Formula; System; Functional; Remark; Result
amorphous InGaZnO4 of low density (4.75 g/cm³); "O atom (bonded to 2 In and 1 Ga; 3.30 Å from the defect) (the higher in coupling of 2 such) at an O vacancy (charge 0; the missing O was bonded to 2 In and 1 Ga; nearest metals In at 1.5 Å, Ga at 1.7 Å, Zn at 2.5 Å, In at 2.7 Å and Ga at 3.0 Å)"; HSE06 on r2SCAN geometries; "such values missed their lab check; a learned potential made the glass; includes a lasting rearrangement of the glass"; ¹⁷O quadrupole coupling constant (C_Q) 5.04 MHz
a-InGaZnO (In:Ga:Zn = 3:2:1); "O atom (bonded to 3 In and 1 Zn; 3.43 Å from the defect) at an O vacancy (charge 0; the missing O was bonded to 4 In; nearest metals In at 1.7 Å, In at 2.1 Å, In at 2.1 Å, In at 2.3 Å and Ga at 3.3 Å)"; LAK on r2SCAN geometries; "such values missed their lab check; a learned potential made the glass"; ¹⁷O quadrupole coupling constant (C_Q) 1.12 MHz
a-InGaZnO (In:Ga:Zn = 1:4:1); O atom (bonded to 2 Ga and 1 Zn at 1.81 to 1.96 Å), sample 5, generated by quenching, no defect introduced; r2SCAN with semicore states; "such values missed their lab check; a learned potential made the glass"; ¹⁷O quadrupole coupling constant (C_Q) 6.16 MHz
a-InGaZnO (In:Ga:Zn = 2:1:1); "O atom (bonded to 1 In, 1 Ga and 1 Zn; 3.08 Å from the defect) at an O vacancy (charge +2; the missing O was bonded to 2 In, 1 Ga and 1 Zn; nearest metals In at 2.1 Å, Ga at 2.4 Å, In at 2.7 Å, Zn at 2.7 Å and In at 3.5 Å)"; LAK on r2SCAN geometries; "such values missed their lab check; a learned potential made the glass"; ¹⁷O quadrupole coupling constant (C_Q) 4.61 MHz
a-InGaZnO (In:Ga:Zn = 2:1:3); O atom (bonded to 1 In, 1 Ga and 1 Zn at 1.81 to 2.12 Å), sample 5, generated by quenching, no defect introduced; LAK on r2SCAN geometries; "such values missed their lab check; a learned potential made the glass"; ¹⁷O quadrupole coupling constant (C_Q) 3.84 MHz
amorphous-phase Ga2O3; "O atom (bonded to 3 Ga; 2.99 Å from the defect) at interstitial H (charge -1; as a hydroxyl; nearest metals Ga at 2.5 Å, Ga at 2.6 Å, Ga at 3.1 Å, Ga at 3.1 Å and Ga at 3.2 Å)"; HSE06 on r2SCAN geometries; "such values missed their lab check; a learned potential made the glass; metals trap two of the electrons; includes a lasting rearrangement of the glass"; ¹⁷O quadrupole coupling constant (C_Q) 4.99 MHz
amorphous In-Zn-O with In:Zn = 2:1; "O atom (bonded to 1 In and 2 Zn; 1.97 Å from the defect) at interstitial H (charge +1; as a hydroxyl; nearest metals Zn at 2.4 Å, In at 2.5 Å, Zn at 2.5 Å, In at 2.9 Å and Zn at 3.1 Å)"; r2SCAN; "such values missed their lab check; a learned potential made the glass"; "¹⁷O quadrupole coupling constant (C_Q) 4.18 MHz; quadrupolar asymmetry parameter ηQ 0.76"
a-InGaZnO (In:Ga:Zn = 1:1:2); O atom (bonded to 1 In, 1 Ga and 1 Zn at 1.85 to 2.10 Å) (the higher in coupling of 2 such), sample 7, generated by quenching, no defect introduced; r2SCAN with semicore states; "such values missed their lab check; a learned potential made the glass"; ¹⁷O quadrupole coupling constant (C_Q) 5.39 MHz
amorphous In-Ga oxide (In:Ga = 1:2); "O atom (bonded to 1 In and 2 Ga; 2.94 Å from the defect) at interstitial H (charge +1; as a hydroxyl; nearest metals In at 2.5 Å, In at 2.5 Å, In at 2.7 Å, Ga at 2.7 Å and Ga at 2.7 Å)"; r2SCAN; "such values missed their lab check; a learned potential made the glass"; "¹⁷O quadrupole coupling constant (C_Q) 5.31 MHz; quadrupolar asymmetry parameter ηQ 0.28"
amorphous In-Ga-O with In:Ga = 1:5; "O atom (bonded to 3 Ga; 2.73 Å from the defect) at an O vacancy holding two H (charge 0; as two H on metals; the missing O was bonded to 3 Ga; nearest metals Ga at 2.0 Å, Ga at 2.1 Å, Ga at 2.5 Å, Ga at 3.4 Å and In at 3.5 Å)"; r2SCAN; "such values missed their lab check; a learned potential made the glass"; "¹⁷O quadrupole coupling constant (C_Q) 5.10 MHz; quadrupolar asymmetry parameter ηQ 0.89"
a-InGaZnO (In:Ga:Zn = 3:1:1); "O atom (bonded to 3 In and 1 Ga; 2.87 Å from the defect) at an O vacancy (charge +2; the missing O was bonded to 3 In; nearest metals In at 2.2 Å, In at 2.5 Å, In at 3.1 Å, Ga at 3.5 Å and In at 3.5 Å)"; r2SCAN; "such values missed their lab check; a learned potential made the glass"; "¹⁷O quadrupole coupling constant (C_Q) -3.16 MHz; quadrupolar asymmetry parameter ηQ 0.11"
amorphous Ga-Zn oxide (Ga:Zn = 2:1); O atom (bonded to 2 Ga and 1 Zn at 1.81 to 1.98 Å), defect-free, quenched sample 7; r2SCAN with semicore states; "such values missed their lab check; a learned potential made the glass"; ¹⁷O quadrupole coupling constant (C_Q) 5.42 MHz
amorphous In-Ga-O with In:Ga = 2:1; "O atom (bonded to 3 In and 1 Ga; 2.69 Å from the defect) at an O vacancy holding one H (charge -1; as H on metal; the missing O was bonded to 2 In and 2 Ga; nearest metals In at 1.9 Å, Ga at 2.1 Å, In at 2.2 Å, Ga at 2.3 Å and Ga at 3.4 Å)"; LAK on r2SCAN geometries; "such values missed their lab check; a learned potential made the glass; it may ionize in a larger cell; metals trap two of the electrons, and in HSE06 such forms are almost never as stable as charge +1; includes a lasting rearrangement of the glass"; ¹⁷O quadrupole coupling constant (C_Q) 1.43 MHz
a-InGaZnO (In:Ga:Zn = 2:3:1); O atom (bonded to 1 In and 2 Ga at 1.81 to 2.06 Å), sample 3, generated by quenching, no defect introduced; r2SCAN with semicore states; "such values missed their lab check; a learned potential made the glass"; ¹⁷O quadrupole coupling constant (C_Q) 6.05 MHz
amorphous Ga-Zn-O with Ga:Zn = 1:5; "O atom (bonded to 4 Zn; 2.94 Å from the defect) at an O vacancy holding one H (charge +1; as H on metal; the missing O was bonded to 1 Ga and 3 Zn; nearest metals Zn at 1.7 Å, Zn at 2.1 Å, Zn at 2.2 Å, Ga at 3.0 Å and Zn at 3.4 Å)"; r2SCAN; "such values missed their lab check; a learned potential made the glass"; "¹⁷O quadrupole coupling constant (C_Q) -0.67 MHz; quadrupolar asymmetry parameter ηQ 0.36"
amorphous Ga-Zn-O with Ga:Zn = 1:2; "O atom (bonded to 4 Zn; 3.18 Å from the defect) at interstitial H (charge -1; as a hydroxyl; nearest metals Ga at 2.4 Å, Zn at 2.4 Å, Zn at 2.5 Å, Zn at 2.6 Å and Zn at 2.7 Å)"; LAK on r2SCAN geometries; "such values missed their lab check; a learned potential made the glass; metals trap two of the electrons, and in HSE06 such forms are almost never as stable as charge +1"; ¹⁷O quadrupole coupling constant (C_Q) 2.58 MHz